DFT results

GaAs, As_Ga–Va_Ga complex, charge 0, spin 1/2, about C1 symmetry, nucleus: As with 4 Ga at 2.46 to 2.48 Å, 4.06 Å from the atom with the most spin | r2SCAN on HSE06 geometries (remark: probably depends on the cell's size; the isotropic part lacks core polarization; in a test radical the isotropic part was over 25% off the all-electron value) | isotropic hyperfine coupling to arsenic-75 20.0 MHz | ⁷⁵As anisotropic HFCC (A∥ − A_iso)/2 17.3 MHz